compound & symmetry & functional & cell volume per atom [Å3/atom] \\
\hline
CaCdZn2Se4 & Pmm2 & r2SCAN & 27.0 \\
Ga2CS & I-42d & r2SCAN & 15.8 \\
In5GaP2Sb4 & Cm & r²SCAN+D3(BJ) & 30.3 \\
Zr$_{2}$TiPd$_{3}$Zn$_{6}$ & Imm2 & PBEsol & 15.2 \\